Re6RuOs in P-6m2 / time-dependent r²SCAN / energy of the dominant peak in the electron energy-loss spectrum from time-dependent DFT 29.0 eV
BaLaCu2O6 in Fm-3m, #225 / r2SCAN / width of the transparency window above the lowest plasmon 1.14 eV / width of the energy window where the principal components of Re ε differ in sign 0.00 eV / C* value in CIELAB colour space 2 / CIELAB lightness 82 / red–green coordinate a* -1 / colour coordinate b* -1
Al4GeSiTe2 in I-4, #82 / HSE06 / theoretical E_g 1.57 eV
CdIn2SnP4 in I-42m / r2SCAN / volumetric mass density 4.73 g/cm3 / energy above the lowest-energy combination of other phases 1 meV per atom / energy of cohesion 3.11 eV atom⁻¹
Mg3HfNi8Ga4 in P-6m2 / r²SCAN, Reuss's bound at 300 K / r2SCAN-calculated K_Reuss at 300 K 99.4 GPa
NaGaMo3O8 in P6_3mc, #186 / r²SCAN+U / incompressibility 156 GPa
Ca2Tm2Cu5O10 in P2_1/c, #14 / r²SCAN+U (remark: 4f moments left out) / max. atomic moment 0.66 μ_B / magnetization 0.00 T / energy advantage of parallel spin alignment over the best alternative arrangement -5 meV per magnetic atom
Li3BaYCd2Sb4 in P3m1, #156, (11-20) surface / r2SCAN / surface energy γ 0.58 J/m²
Li2MgNiO4 in P2/c, #13 / r2SCAN / net magnetization 0.00 μB/atom
Ca2In in Pnma, #62 / r2SCAN / volumetric mass density 3.36 g/cm3 / energy above the lowest-energy combination of other phases -2 meV per atom / energy of cohesion 2.66 eV atom⁻¹ / total density of states (TDOS) at E_F 0.65 per eV per atom
Sn3As4 in P-43m, #215, temperature: 900, bands: hse06, carriers: electrons, doping: 19 / r²SCAN's bands fitted to HSE06's (with spin-orbit coupling) / E_CBM − E_VBM of the bands used (HSE06+SOC) 1.02 eV
ScNb3N3 in Pm-3m, #221, spin-orbit: if heavy / anisotropic Eliashberg theory in r²SCAN / anisotropic Eliashberg T_c (r2SCAN, with any spin-orbit correction) 2.2 K
TiPdPb in Fmm2, #42, (110) surface / r2SCAN / work function φ 4.01 eV
PbCdSiS4 in P212121 / r²SCAN+rVV10 / volumetric mass density 4.68 g/cm3 / energy above the lowest-energy combination of other phases 11 meV per atom / energy of cohesion 3.84 eV atom⁻¹
columbite titanium dioxide, carriers: both / full matrix elements in PBEsol, on HSE06's bands / electron mobility calculated with full electron–phonon matrix elements 8 cm2/V·s
RbAg3Sc2Te5 in Cmcm / r2SCAN / ΔE_f -0.90 eV atom⁻¹